{"compound": "Rh7Sn3", "space_group": "C2/m", "method": "r²SCAN", "cell length a [angstrom]": 14.27, "b [angstrom]": 4.047, "unit cell dimension c [angstrom]": 5.578, "volumetric mass density [g/cc]": 11.52, "mean NN distance [angstrom]": 2.701, "conventional unit cell angle β [deg]": 105.6}
{"compound": "TaNbMn", "space_group": "Imma", "system": "no spin", "method": "PBEsol", "cell length a [angstrom]": 5.122, "b [angstrom]": 5.296, "unit cell dimension c [angstrom]": 6.831, "volumetric mass density [g/cc]": 11.79, "mean NN distance [angstrom]": 2.607}